Computed values

Task: estimate the DFT-PBE result for GaAl2PAs2 in Imm2.
Answer: V/N 23 Å^3/atom

Task: estimate the GW (G0W0@PBE) result for rhombohedral BaTiO3 in R3m (-1.6% biaxial strain in the (0001) plane).
Answer: calculated E_gap 4.1 eV
When BaTiO3 (P4mm) is measured, the band gap is 3.2 eV (undoped).

Q: What does GW (G0W0@PBE) give for PtS₂ in P6₃mc, #186 (on the lattice of SnS2)?
A: The calculated Eg (direct) is 1.918 eV.

Q: What does hybrid DFT (HSE06) give for Zn₂SeTe in P3m1, #156?
A: The calculated Eg (direct) is 1.245 eV.
When ZnSe0.5Te0.5 (alloy, F-43m) is measured, the band gap is 2.12 eV.

Q: What does HSE06@PBE give for BiSbSeTe₂ in Cm, #8 (+4.5% biaxial strain in the (001) plane, other dimensions held)?
A: The calculated E_gap is 0.7 eV.

Task: estimate the PET-OMat-S (machine-learned potential) result for NaH in Fm3̄m, #225 (+2% biaxial strain in the (001) plane).
Answer: lowest zone-center optical phonon frequency (negative if imaginary) 417.3 1/cm

Q: What does DFT-PBE give for rock salt CdO (+1.6% uniaxial strain along [110])?
A: The energy difference ΔE with respect to the unstrained lattice is 1.210 meV/atom and the uniaxial stress σ (positive in tension) is 1.862 GPa.

Q: What does MACE-MPA-0 (machine-learned potential) give for Zr₂SrBaO₆ in Fm3̄m, #225 (on the lattice of BaSrTi2O6)?
A: The B0 is 308 GPa.

Task: estimate the PET-OMat-S (machine-learned potential) result for Ta₂HfC₂Si in P3m1, #156.
Answer: lowest zone-center optical phonon frequency (negative if imaginary) 79.32 1/cm

Q: What does revTPSS give for PbTlMg₁₀ in C2, #5?
A: The average DOS within approximately ±0.4 eV of the Fermi level is 0.412 states/eV per atom.

Task: estimate the HSE06@PBE result for norsethite MgBaC₂O₆ in R3̄m, #166.
Answer: calculated Eg (direct) 6.258 eV

Task: estimate the SevenNet-0 (machine-learned potential) result for GeSn3O8 in P-4m2.
Answer: V/N 13 Å^3/atom

Task: estimate the DFT-PBE result for Hf3TiN4 in R-3m (+2% biaxial strain in the (0001) plane).
Answer: average DOS within approximately ±0.2 eV of the Fermi level 0.323 states/eV per atom

Q: What does DFT-PBEsol give for Zr2GeSiS8 in Pmmm?
A: The theoretical density is 3.616 g cm⁻³, the avg. NN distance rNN is 2.384 Å, the lattice parameter a is 3.498 Å, the cell length b is 8.316 Å, the unit cell dimension c is 8.519 Å and the first-shell ⟨d⟩ at the S site is 2.450 Å.

Q: What does DFT-PBE give for Fe₂PBi in P6̄m2, #187 (at 7.5 GPa)?
A: The avg. NN distance rNN is 2.377 Å.

Q: What does DFT-PBEsol give for In₂ScYN₄ in Pmmm, #47?
A: The formation energy per atom is -0.9 eV per atom.

Task: estimate the DFT-PBE result for rock salt InN.
Answer: B0 156 GPa
As measured, InN (Fm-3m) has a bulk modulus of 170 GPa (rocksalt).

Task: estimate the PBE0@PBE result for 14H-SiC in P3m1 (-0.75% biaxial strain in the (10-10) plane).
Answer: calculated E_gap 3.3 eV
Measurements on unstrained SiC (4H, P63mc) find a band gap of 3.27 eV.

Q: What does DFT-PBE give for BiLiO₃ in R3̄c, #167?
A: The V/N is 13 Å^3/atom.

Task: estimate the rVV10 result for WZrN₂ in P6̄, #174 (-3% biaxial strain in the (0001) plane).
Answer: average DOS within approximately ±0.4 eV of the Fermi level 0.156 states/eV per atom

Task: estimate the revPBE result for AlSc₂N₃ in C2/m, #12.
Answer: calculated E_gap 0.5 eV

Q: What does PBE+D3(BJ) give for AlGa₂InAs₄ in R3m, #160 (remark: doubtful: it includes the strain energy of another functional's geometry)?
A: The formation energy per atom is -0.3 eV per atom.

Task: estimate the DFT (LDA) result for Mg₂GeSnO₆ in Cc, #9.
Answer: directionally averaged hole effective mass (harmonic mean) 4.411 m0

Q: What does GW (G0W0@PBE) give for Al2PAs in P-4m2 (+1.5% shear strain between [001] and [110])?
A: The calculated E_gap is 2.1 eV.